Simulation summary

Crystal  Symmetry  System  Theory  Remark  Ionization potential [eV]
InCdPSe  -  slab cut parallel to the (11-20) plane, about 8 Å thick (on the ordered crystal's own axes), with As for the outermost P  WC  -  5.33
monoclinic MoWZrS6  Cm  2D form, 2 layers  DFT (LDA)  -  6.32
monoclinic ZrBrCl  P21/m  2D form, 1 layer  r2SCAN+D3(BJ)-ATM  -  4.64
monoclinic Bi2Sb2Ga2Te9  C2/m  2D form, 2 layers  HISS  doubtful: this k-mesh is coarse for a metal  5.24
monoclinic SrGeN2  P21/c  (001) face, 7.9 Å film  HSE12s+SOC  -  3.87
rhombohedral barium zirconium oxide  R-3c  (11-20) face, 8.9 Å film  DFT-HSE06  -  6.79
CdSnBi2  I-42d  (110) surface, 4.7 Å film  DFT-r2SCAN  -  4.75
TiSnS3Se  Pm  sheet, 1 layer  DFT (LDA)  doubtful  6.15
rhombohedral SnMnTl2Cl6  R-3  (11-20) face, 3.7 Å film  PBEsol+SOC  not the ground state  5.22
MoW2S4Te2  -  neutral missing S atom (site 4 of 4) in a sheet, 27-atom cell  DFT-PBEsol  doubtful  4.51
Li2FrAs  -  slab cut parallel to the (010) plane, about 14 Å thick (on the ordered crystal's own axes), with In for the outermost Li  DFT-PBEsol  -  3.85
rhombohedral InSnSbTe4  R3m  2D form, 2 layers  HSEsol  doubtful  5.48